Calculated properties

According to r2SCAN molecular dynamics, the recoil ejection of H from the surface of (110)-oriented tungsten with 4.7 × 10¹⁴ hydrogen atoms/cm² added to its bare surface (kick along the outward normal to the H atom, which has 3 H-W bonds to the surface and is outermost, 0.85 nm² cell at 0 K, one trajectory after a recoil of 3.329 eV) has a force pulling the H back (at 2.19 fs) of 1.79 eV/Å, a force pulling the H back (at 4.75 fs) of 2.04 eV/Å, a force pulling the H back (at 8.2 fs) of 1.66 eV/Å, a force pulling the H back (at 13.24 fs) of 0.53 eV/Å and a force pulling the H back (at 20.04 fs) of 0.23 eV/Å.
At the r2SCAN+rVV10 level, an antipolar o-HfO2 (100) film (Pbca, freestanding, 6 cation layers thick) (indexed on a 10.0 × 5.2 × 5.0 Å cell, with 3 H2O taken up on each face per 26 Å² cell) (remark: not checked against measurements) shows a spacing between cation layers 1 and 2 (counted from the surface, mean of both faces) of 2.295 Å, a spacing between cation layers 2 and 3 (counted from the surface, mean of both faces) of 2.686 Å and a spacing between cation layers 3 and 4 (counted from the surface, mean of both faces) of 2.301 Å.
At the HSE06 on r2SCAN geometries level, an O atom (bonded to 3 In and 1 Zn; 3.37 Å from the defect) at an O vacancy (charge +2; the missing O was bonded to 2 In, 1 Ga and 1 Zn; nearest metals Ga at 2.0 Å, In at 2.1 Å, In at 2.5 Å, Zn at 2.6 Å and Zn at 3.2 Å) in amorphous mixed oxide of indium, gallium and zinc in the atomic proportions 4:2:3 (remark: such values missed their lab check; a learned potential made the glass) shows a quadrupole coupling C_Q of ¹⁷O of 2.29 MHz.
At the B2GP-PLYP-D3(BJ)//ωB97X-D3(BJ) level, the gas-phase dissociative electron attachment e⁻ + SiEtF → SiEt⁻ + F (remark: not checked against measurements) shows a thermochemical threshold energy at 0 K of 5.43 eV.